First-principles data

compound	symmetry	case	method	¹⁴N Fermi contact hyperfine constant [MHz]	dipolar hyperfine coupling T of ¹⁴N (A∥ = A_iso + 2T) [MHz]	e²Qq/h (¹⁴N) [MHz]	net spin within the atom's Voronoi cell [electrons]
β-Si3N4	P63/m	interstitial Fe, charge 0, spin 1, about S6 symmetry, nucleus: N with 3 Si at 1.74 to 1.75 Å, 2.48 Å from the atom with the most spin, mean of 6 alike	DD-PBE0 on HSE06 geometries	2.00	0.71	-1.74	0.002